At the r²SCAN with semicore states level, a Zn atom (bonded to 4 O at 1.92 to 2.04 Å) in a-InGaZnO4 at a low density of 4.75 g/cm³ (defect-free, melt-quenched sample 7) (remark: such values missed their lab check; a learned potential made the glass) shows a zinc-67 quadrupolar coupling C_Q of -16.6 MHz.